Computed values

We ran r2SCAN+rVV10 on LaAgSb$_{2}$ [P4/nmm, #129] and found that its 298 K rms displacement ⟨u_c²⟩^(1/2) of lanthanum atoms is 0.088 Å, its root mean square atomic displacement (La, ⊥ c, 298 K) is 0.080 Å, its 298 K rms displacement ⟨u_c²⟩^(1/2) of silver atoms is 0.106 Å, its root mean square atomic displacement (Ag, ⊥ c, 298 K) is 0.118 Å, its 298 K rms displacement ⟨u_c²⟩^(1/2) of antimony atoms is 0.099 Å and its root mean square atomic displacement (Sb, ⊥ c, 298 K) is 0.089 Å.
When RbZn$_{4}$As$_{2}$P [P4/mmm, #123] is calculated with DFT (r2SCAN), the 298 K rms displacement ⟨u_c²⟩^(1/2) of rubidium atoms is 0.156 Å, the root mean square atomic displacement (Rb, ⊥ c, 298 K) is 0.152 Å, the 298 K rms displacement ⟨u_c²⟩^(1/2) of zinc atoms is 0.141 Å, the root mean square atomic displacement (Zn, ⊥ c, 298 K) is 0.124 Å, the 298 K rms displacement ⟨u_c²⟩^(1/2) of arsenic atoms is 0.109 Å and the root mean square atomic displacement (As, ⊥ c, 298 K) is 0.110 Å.
We ran r2SCAN+rVV10 on K$_{3}$SbSeS$_{3}$ [R3c, #161] and found that its 298 K rms displacement ⟨u_c²⟩^(1/2) of sulfur atoms is 0.171 Å and its root mean square atomic displacement (S, ⊥ c, 298 K) is 0.144 Å.
When RbSr4(BO3)3 [Ama2] is calculated with DFT (r2SCAN), the rms vibrational amplitude of B in the a direction at 298 K is 0.077 Å, the root-mean-square displacement of boron atoms along b at 298 K is 0.083 Å, the 298 K rms displacement ⟨u_c²⟩^(1/2) of boron atoms is 0.078 Å, the rms vibrational amplitude of O in the a direction at 298 K is 0.099 Å, the root-mean-square displacement of oxygen atoms along b at 298 K is 0.102 Å and the 298 K rms displacement ⟨u_c²⟩^(1/2) of oxygen atoms is 0.090 Å.